DFT results

Crystal & Case & Functional & Shortest distance from the molecule's C to the surface's Ru [Å] & Shortest distance from the molecule's O to the surface's Ru [Å] & Shortest distance from the molecule's H to the surface's Ru [Å] & Elongation of the molecule's most stretched C-O bond on adsorption [%] & Net Bader charge of the adsorbed molecule [e] \\
\hline
bare Ru(0001) & butanal adsorbed, 1.01 nm² cell & r2SCAN+rVV10 & 2.16 & 2.12 & 1.82 & 12 & -0.56 \\